Crystal & Space group & System & Theory & Remark & Indium-115 quadrupole coupling constant eQV_zz/h [MHz] & ∫(ρ↑ − ρ↓) dV over the atom's Voronoi cell [electrons] \\
\hline
bixbyite indium oxide & Ia-3 & F$_\text{i}$-H$_\text{i}$, charge +1, spin 1/2, about C1 symmetry, nucleus: In with 6 O at 2.10 to 2.22 Å, 2.22 Å from the atom with the most spin & DD-PBE0 on HSE06 geometries & the defect's images may have set the spin's place & -135 & -0.001 \\
IGZO & P2/m & N$_\text{O}$-Zn$_\text{Ga}$, Ga and Zn ordered in rows, charge +3, spin 1/2, on the O site with 1 Ga and 3 In at a mean 2.15 Å, about C1 symmetry, nucleus: In with 6 O at 2.12 to 2.32 Å, 3.07 Å from the atom with the most spin & DD-PBE0 on HSE06 geometries & - & 185 & 0.003 \\